With HSE06, we obtain for the (100) surface plane of tetragonal Cu3TiHf (P4/nmm) (7.9 Å slab) a calculated band-gap energy of 0.00 eV.

With BEEF-vdW, we obtain for the (11-20) surface plane of trigonal Ga2LaGe2 (P-3m1) (8.8 Å slab) a calculated band-gap energy of 0.00 eV.

With HSE06, we obtain for the (11-20) surface plane of hexagonal AlHf4C2Se (P-6m2) (8.3 Å slab) a calculated band-gap energy of 0.00 eV.

Calculations on the (100) surface plane of tetragonal GaPtMg2Sr (I4mm) (6.6 Å slab) with HSE06 yield a calculated band-gap energy of 0.00 eV.

Calculations on monoclinic Cr3K2CsTe6 (C2/m) with r²SCAN yield a calculated band-gap energy of 0.47 eV.

With HSE06, we obtain for the (110) surface plane of cubic ZnAu2Hf (Fm-3m) (4.6 Å slab) a calculated band-gap energy of 0.00 eV.

Calculations on the (11-20) surface of AuAg3In (R3m) (10.4 Å film) with vdW-DF2 yield a calculated band-gap energy of 0.00 eV.

Calculations on the (100) surface of ScMn2Al5 (I4/mmm) (5.9 Å film) with PBEsol+DMFT yield a calculated band-gap energy of 0.00 eV.

Calculations on a sheet of monoclinic LuSbI6 (C2) (number of layers: 3) with HSE06+D3 yield a calculated band-gap energy of 3.27 eV.

Calculations on a (10-10) film of LaLi3As2 (approximately 11 Å thick) with HSE06 yield a calculated band-gap energy of 0.71 eV.

Calculations on the (100) surface plane of tetragonal ordered Rb0.5Li0.5Cl (P4/nmm) (9.4 Å slab) with HSE12s yield a calculated band-gap energy of 6.25 eV.

With HSE06, we obtain for monoclinic Bi3SbSe6 (P21/m) a calculated band-gap energy of 1.18 eV.

With r²SCAN, we obtain for Mg6S5Se (R3) a calculated band-gap energy of 3.93 eV.

Calculations on the (11-20) surface plane of hexagonal Ni4LaCaGe2 (P-6m2) (6.1 Å slab) with r²SCAN+rVV10 yield a calculated band-gap energy of 0.00 eV.

With HSE06, we obtain for the (110) surface of Pb7S5Se2 (P-1) (8.2 Å film) a calculated band-gap energy of 1.72 eV.

Calculations on CoCrAs2 (Pmn21) with r²SCAN+rVV10 yield a calculated band-gap energy of 0.00 eV.

With r²SCAN-L, we obtain for monoclinic strontium metavanadate (C2/c) a calculated band-gap energy of 3.27 eV.

Calculations on the (11-20) surface of BaCuZn2 (R3m) (4.3 Å film) with PBEsol yield a calculated band-gap energy of 0.00 eV.

Calculations on the (11-20) surface of RbAgF2 (R-3m) (12.3 Å film) with HSE06 yield a calculated band-gap energy of 4.14 eV.

Calculations on the (100) surface plane of tetragonal Zn2Co5Mn (I4/mmm) (10.0 Å slab) with HSE06 yield a calculated band-gap energy of 0.00 eV.

Calculations on Fe6Ga4Si3Ge5 (Amm2) with r²SCAN+rVV10 yield a calculated band-gap energy of 0.00 eV.

Calculations on the (001) surface of SC16 GaAs (Pa-3) (6.9 Å film) with HSE06 yield a calculated band-gap energy of 1.96 eV. In experiments on bulk GaAs (cubic, F-43m), the band gap is 1.35 eV.

Calculations on the (010) surface plane of monoclinic SnPt2SrAs (P21/m) (6.7 Å slab) with HSE06 yield a calculated band-gap energy of 0.00 eV.

Calculations on orthorhombic PdSr3P4 (Immm) with OFR2 yield a calculated band-gap energy of 0.00 eV.

With r²SCAN, we obtain for hexagonal AlPd2Sr (P63/mmc) a calculated band-gap energy of 0.00 eV.

Calculations on the (001) surface plane of tetragonal GaMnSi (I4/mmm) (9.2 Å slab) with HSE06 yield a calculated band-gap energy of 0.00 eV.

With r²SCAN, we obtain for the (010) surface plane of orthorhombic AlIrLa (Pnma) (6.4 Å slab) a calculated band-gap energy of 0.00 eV.

With HSEsol, we obtain for cubic PbCl3 (Fm-3m) a calculated band-gap energy of 0.98 eV.

With HSEsol, we obtain for Sr2Cu (I4/mcm) a calculated band-gap energy of 0.00 eV.

Calculations on the (11-20) surface plane of hexagonal Ru3Mo2W (P-6m2) (4.1 Å slab) with HSE06 yield a calculated band-gap energy of 0.00 eV.

With r²SCAN+rVV10, we obtain for rhombohedral HgSnCs2Br6 (R-3) a calculated band-gap energy of 0.44 eV.

With optB86b-vdW, we obtain for the (10-10) surface plane of hexagonal Al6MnSi2 (P-62m) (11.8 Å slab) a calculated band-gap energy of 0.00 eV.